Simulation summary

beta-tin tetraborate / r²SCAN / Debye mean of the sound speeds: 5.85 km/s / highest sound speed in any direction: 8.92 km/s / lowest sound speed in any direction: 4.83 km/s / acoustic impedance of a polycrystal: 37.3 MRayl / least lattice thermal conductivity at 300 K by Cahill's model: 1.72 W/(m K)
cadmium zinc selenide Cd3ZnSe4 (space group P-43m) / r²SCAN+rVV10 / lattice thermal conductivity in its best direction at 300 K by the Boltzmann equation in r2SCAN: 4.99 W/(m K)
intermetallic Cu4Au3Al2 (space group P-1), (210) face / r²SCAN / work function: 4.9 eV
barium trisulfide (space group P-42_1m) / r²SCAN+rVV10 / binding energy of the lowest exciton with the ions' screening: 0.1051 eV / radius of the lowest exciton with the ions' screening: 7.7 Å / share by which the ions weaken the binding of the lowest exciton, be it direct or indirect: 40 % / phonon energy under which nine tenths of the ions' screening lies: 30 meV
SrGaSbO5 (space group P-1), temperature: 300 / HSE06 / lattice thermal conductivity in its best direction at 300 K by the Boltzmann equation in HSE06: 8.34 W/(m K) / mean lattice thermal conductivity with one isotope of each element at 300 K by the Boltzmann equation in HSE06: 6.00 W/(m K) / share of the heat-carrying phonons' scattering that is by four-phonon collisions at 300 K by the Boltzmann equation in HSE06: 8.1 % / free path beyond which half of the heat is carried at 300 K by the Boltzmann equation in HSE06: 32.5 nm / lattice thermal conductivity along a at 300 K by the Boltzmann equation in HSE06: 5.89 W/(m K) / lattice thermal conductivity along b at 300 K by the Boltzmann equation in HSE06: 4.87 W/(m K)
Mg2SeS (space group R-3m), temperature: 900, bands: hse06, carriers: electrons, doping: 19 / perturbation theory (r²SCAN) / electronic permittivity, as AMSET was given it: 5.3
Fe3Al2Si3 (space group P-1) / derived from AMSET without the carriers' screening of phonons (r²SCAN's bands fitted to HSE06's, with spin-orbit coupling), and from the phonons' Boltzmann equation (r²SCAN) / peak figure of merit with holes at 600 K for the lattice scaled from 300 K: 0.228
Ga4GeSb2Te (space group I-42m) / HSE06+D3 / net moment: 0.0 μB/atom
gallium aluminum nitride GaAlN2 (space group Pmn2_1), temperature: 300 / Boltzmann equation in PET-MAD, on a structure that the potential relaxed and DFT didn't / share of the lattice thermal conductivity that is tunnelling between modes at 300 K by the Boltzmann equation in a learned potential: 0.00 % / share of the heat-carrying phonons' scattering that is by four-phonon collisions at 300 K by the Boltzmann equation in a learned potential: 2.0 % / free path beyond which half of the heat is carried at 300 K by the Boltzmann equation in a learned potential: 320.3 nm / lattice thermal conductivity along a at 300 K by the Boltzmann equation in a learned potential: 126.25 W/(m K) / lattice thermal conductivity along b at 300 K by the Boltzmann equation in a learned potential: 83.32 W/(m K) / lattice thermal conductivity along c at 300 K by the Boltzmann equation in a learned potential: 92.71 W/(m K)
magnesium molybdenum oxide Mg3MoO6 (space group R-3) / r²SCAN / electronic permittivity by r2SCAN: 4.29
niobium rhodium phosphide NbRhP (space group Pnma) / r²SCAN+rVV10 / energy of formation: -1.0 eV/atom
calcium platinum aluminum silicide CaPt2AlSi (space group P4/nmm) / r²SCAN / net moment: 0.0 μB/atom
PrPd2Ga (space group Pnma), (101) surface / r²SCAN / work function: 2.9 eV
intermetallic Sc2InAl2 (space group P4/mbm) / r²SCAN / net moment: 0.0 μB/atom
ilmenite-type cadmium metagermanate / HSE06+D3 / net moment: 0.0 μB/atom
nickel chromium selenide Ni2CrSe4 (space group Imma) / r²SCAN / largest atomic moment: 2.75 μB / magnetisation: 0.21 T / size of the spin polarisation at Fermi level: 56 % / lead of parallel spins over the best other order: 18 meV per magnetic atom
Cr8O21 (space group P1) / r²SCAN+U / energy of formation: -1.7 eV/atom; vs measured: Cr8O21 (P-1): formation enthalpy = -4743.6 kJ/mol (298 K)
Han purple (space group I4/mmm) / r²SCAN / largest atomic moment: 0.67 μB / magnetisation: 0.00 T / lead of parallel spins over the best other order: -7 meV per magnetic atom
barium zirconium titanium oxide Ba4ZrTi3O12 (space group I4mm) / G0W0 from r²SCAN / complexity factor of the electrons by G0W0: 2.1 / electron mass by G0W0, in the lightest direction: 0.47 mₑ / electron mass by G0W0, in the heaviest direction: 7.54 mₑ / assured complexity factor of the electrons by G0W0: 2.1 / assured density-of-states mass of the electrons by G0W0: 1.13 mₑ
tetragonal lithium indium oxide / the Bethe-Salpeter equation (on r²SCAN's bands) / binding energy of the lowest singlet exciton by the Bethe-Salpeter equation: 0.246 eV / height of the first bright exciton above the lowest singlet: 0.000 meV / separation of the lowest singlet from the first that isn't dark: 0.000 meV / total oscillator strength of the first bright exciton: 0.81 per nm³ / best-polarised oscillator strength of the first bright exciton: 2.4 per nm³ / height of the lowest singlet exciton above the lowest triplet: 32.5 meV
aluminum monoselenide (space group P6_3/mmc), temperature: 600, bands: hse06, carriers: holes, doping: 19 / AMSET without the carriers' screening of phonons (r²SCAN's bands fitted to HSE06's, with spin-orbit coupling) / Seebeck coefficient with 10¹⁹ holes per cm³ at 600 K by AMSET: 396 μV/K / peak power factor with holes at 600 K by AMSET: 7.6 μW/(cm K²) / peak power factor with holes at 600 K by AMSET along the best axis: 16.0 μW/(cm K²) / ratio of the best axis's peak power factor with holes at 600 K by AMSET to the worst axis's at that doping: 4.9 / peak figure of merit with holes at 600 K for an assumed lattice: 0.39
Sr3Ni7N4 (space group Immm) / PBEsol / energy of formation: -0.4 eV/atom
calcium titanium oxide Ca2Ti3O8 (space group C2/m) / G0W0 from r²SCAN, before the exciton / theoretical band gap by G0W0, before the exciton: 4.94 eV
niobium chromium silicide Nb4CrSi3 (space group I4/mcm), (310) face / r²SCAN / work function: 4.3 eV